harmonic transition-state theory on optB88-vdW//rev-vdW-DF2 run on elementary step CH₂CCHC(CH₂)O* + * → CH₂CCHCCH₂* + O* on Mo(111) (remark: the same calculation in rev-vdW-DF2 missed its lab check on barriers) finished: log10 of the forward rate coefficient in s⁻¹ at 200 °C = 3.9, log10 of the forward rate coefficient in s⁻¹ at 300 °C = 5.6, log10 of the forward rate coefficient in s⁻¹ at 400 °C = 6.7, log10 of the reverse rate constant in s⁻¹ at 300 °C, per site at unit coverages = 0.3
harmonic transition-state theory on optB88-vdW//rev-vdW-DF2 run on *Ru(CH₃CH) → *Ru + *CH₃CH on Ru(0001) (remark: the same calculation in rev-vdW-DF2 missed its lab check on barriers) finished: log10 of the forward rate coefficient in s⁻¹ at 200 °C = 9.2, log10 of the forward rate coefficient in s⁻¹ at 300 °C = 9.8, log10 of the forward rate coefficient in s⁻¹ at 400 °C = 10.3, log10 of the reverse rate constant in s⁻¹ at 300 °C, per site at unit coverages = 8.4
harmonic transition-state theory on rev-vdW-DF2 run on elementary step IrF₅* + * → IrF₄* + F* on Ir(211) (remark: this method missed its lab check on barriers) finished: log10 of the forward rate coefficient in s⁻¹ at 200 °C = 11.6, log10 of the forward rate coefficient in s⁻¹ at 300 °C = 11.8, log10 of the forward rate coefficient in s⁻¹ at 400 °C = 12.0, log10 of the reverse rate constant in s⁻¹ at 300 °C, per site at unit coverages = 4.4
harmonic transition-state theory on RPBE//rev-vdW-DF2 run on reaction cyclo[CH(SiCl3)CHCHCHCH]* → (Cp)* + SiCl3* on Ni/Si-terminated NiSi(010) (axes b < a < c) finished: log10 of the forward rate coefficient in s⁻¹ at 200 °C = -7.1, log10 of the forward rate coefficient in s⁻¹ at 300 °C = -3.4, log10 of the forward rate coefficient in s⁻¹ at 400 °C = -0.8, log10 of the reverse rate constant in s⁻¹ at 300 °C, per site at unit coverages = -5.4, log10 of the reactive sticking coefficient at 300 °C = -16.5
harmonic transition-state theory on rev-vdW-DF2 run on the reaction cyclo[C(CHCH3)CHCHCHCH]* + O* → cyclo[C(CHCH2)CHCHCHCH]* + OH* on Rh(211) (remark: this method missed its lab check on barriers) finished: log10 of the forward rate coefficient in s⁻¹ per surface site at 200 °C, for unit coverages of the reactants = 1.5, log10 of the forward rate coefficient in s⁻¹ per surface site at 300 °C, for unit coverages of the reactants = 3.4, log10 of the forward rate coefficient in s⁻¹ per surface site at 400 °C, for unit coverages of the reactants = 4.7, log10 of the reverse rate constant in s⁻¹ at 300 °C, per site at unit coverages = -0.6
harmonic transition-state theory on rev-vdW-DF2 run on Ta(NH₂)Br₅* dissociation to Ta(NH)Br₅* + H* over ε-TaN(101̄1) with N termination (remark: this method missed its lab check on barriers; a lower path, on which other bonds change too, may exist; the barrier may be far too high, as the path may not begin at the reactant's lowest pose) finished: log10 of the forward rate coefficient in s⁻¹ at 200 °C = 5.3, log10 of the forward rate coefficient in s⁻¹ at 300 °C = 6.4, log10 of the forward rate coefficient in s⁻¹ at 400 °C = 7.2, log10 of the reverse rate constant in s⁻¹ at 300 °C, per site at unit coverages = -6.8
harmonic transition-state theory on rev-vdW-DF2 run on the reaction Co(CH2CHCH2)* → Co* + CH2CHCH2* on Si-terminated CoSi2(111) precovered with 16.1 Si per nm², 1.12 nm² cell (remark: this method missed its lab check on clean surfaces' barriers) finished: log10 of the forward rate coefficient in s⁻¹ at 200 °C = 3.4, log10 of the forward rate coefficient in s⁻¹ at 300 °C = 5.0, log10 of the forward rate coefficient in s⁻¹ at 400 °C = 6.1, log10 of the reverse rate constant in s⁻¹ at 300 °C, per site at unit coverages = 8.8
harmonic transition-state theory on optB88-vdW//rev-vdW-DF2 run on reaction Cu(iPr-amd)* + O* → Cu* + CH3CH(CH3)NC(CH3)(O)NCH(CH3)CH3* on Cu(111), iPr-amd: N,N'-diisopropylacetamidinate (remark: the same calculation in rev-vdW-DF2 missed its lab check on barriers) finished: log10 of the forward rate coefficient in s⁻¹ per surface site at 200 °C, for unit coverages of the reactants = -5.1, log10 of the forward rate coefficient in s⁻¹ per surface site at 300 °C, for unit coverages of the reactants = -2.1, log10 of the forward rate coefficient in s⁻¹ per surface site at 400 °C, for unit coverages of the reactants = 0.0, log10 of the reverse rate constant in s⁻¹ at 300 °C, per site at unit coverages = 11.9
harmonic transition-state theory on RPBE//rev-vdW-DF2 run on elementary step Mo(NH₃)(CO)₂* → Mo(NH₂)(CO)₂* + H* on β-Mo₂N(001) (Mo/N termination) (remark: the surface itself rearranges) finished: log10 of the forward rate coefficient in s⁻¹ at 200 °C = 0.4, log10 of the forward rate coefficient in s⁻¹ at 300 °C = 2.3, log10 of the forward rate coefficient in s⁻¹ at 400 °C = 3.6, log10 of the reverse rate constant in s⁻¹ at 300 °C, per site at unit coverages = -3.6
harmonic transition-state theory on RPBE//rev-vdW-DF2 run on reaction Al(N(CH3)2)I2* → Al(N(CH3)2)I* + I* on Al-terminated θ-CuAl2(001) finished: log10 of the forward rate coefficient in s⁻¹ at 200 °C = 12.5, log10 of the forward rate coefficient in s⁻¹ at 300 °C = 12.5, log10 of the forward rate coefficient in s⁻¹ at 400 °C = 12.5, log10 of the reverse rate constant in s⁻¹ at 300 °C, per site at unit coverages = 10.0, log10 of the reactive sticking coefficient at 300 °C = 0.0
harmonic transition-state theory on RPBE//rev-vdW-DF2 run on the reaction SiFI3* → SiFI2* + I* on Si-terminated C54-TiSi2(111) (remark: the reactant is unbound in this method, so this means little) finished: log10 of the forward rate coefficient in s⁻¹ at 200 °C = 10.8, log10 of the forward rate coefficient in s⁻¹ at 300 °C = 11.1, log10 of the forward rate coefficient in s⁻¹ at 400 °C = 11.3
harmonic transition-state theory on RPBE//rev-vdW-DF2 run on *WOCl₃ → *WOCl₂ + *Cl on t-WSi₂(112) (tetragonal phase, Si-terminated) (remark: the surface itself rearranges) finished: log10 of the forward rate coefficient in s⁻¹ at 200 °C = 12.4, log10 of the forward rate coefficient in s⁻¹ at 300 °C = 12.5, log10 of the forward rate coefficient in s⁻¹ at 400 °C = 12.6
harmonic transition-state theory on RPBE//rev-vdW-DF2 run on C₂H₄* -> 2 CH₂* on Si-terminated tetragonal MoSi₂(112) finished: log10 of the forward rate coefficient in s⁻¹ at 200 °C = -3.8, log10 of the forward rate coefficient in s⁻¹ at 300 °C = -0.8, log10 of the forward rate coefficient in s⁻¹ at 400 °C = 1.3, log10 of the reverse rate constant in s⁻¹ at 300 °C, per site at unit coverages = 0.7, log10 of the reactive sticking coefficient at 300 °C = -12.2
harmonic transition-state theory on optB88-vdW//rev-vdW-DF2 run on the reaction CH3CH(CH2)CH3* → CH3C(CH2)CH3* + H* on Al/Ir-terminated IrAl(110) (remark: the same calculation in rev-vdW-DF2 missed its lab check on barriers) finished: log10 of the forward rate coefficient in s⁻¹ at 200 °C = 8.6, log10 of the forward rate coefficient in s⁻¹ at 300 °C = 9.4, log10 of the forward rate coefficient in s⁻¹ at 400 °C = 10.0, log10 of the reverse rate constant in s⁻¹ at 300 °C, per site at unit coverages = 4.4
harmonic transition-state theory on RPBE//rev-vdW-DF2 run on the reaction COOH* → CO2* + H* on Al-terminated Al3Ta(110) (remark: further bonds break past the saddle) finished: log10 of the forward rate coefficient in s⁻¹ at 200 °C = 1.7, log10 of the forward rate coefficient in s⁻¹ at 300 °C = 3.6, log10 of the forward rate coefficient in s⁻¹ at 400 °C = 4.9, log10 of the reverse rate constant in s⁻¹ at 300 °C, per site at unit coverages = 4.4